First-principles data

With DFT-PBE, we obtain for monoclinic ordered Cd₀.₂₅Zn₀.₇₅O (space group Cm) (remark: doubtful: it includes the strain energy of another functional's geometry) a ΔH_f of -1.29 eV/atom.
Calculations on La3AlP (space group Pm-3m) with DFT-PBE yield a density of states N(E) averaged over approximately E_F ± 0.2 eV of 0.655 states/eV per atom, a G_Hill of 28.37 GPa, a polycrystalline Young's modulus (Hill) of 71.18 GPa, a second-order elastic constant C11 of 126.5 GPa, a second-order elastic constant C12 of 9.22 GPa and a second-order elastic constant C44 of 16.63 GPa.